DFT results

- tetragonal MgAgZn$_2$ (I-4m2, no. 119): HSE06 density of states within about 0.2 eV of the Fermi energy 0.192 states/eV per atom, mean carrier speed at the Fermi energy 12.38 10⁵ m/s
- tetragonal YNi$_2$Al (P4/mmm, no. 123), at the lattice parameters of ScNi$_2$Al: HSE06 density of states within about 0.2 eV of the Fermi energy 0.390 states/eV per atom, mean carrier speed at the Fermi energy 6.576 10⁵ m/s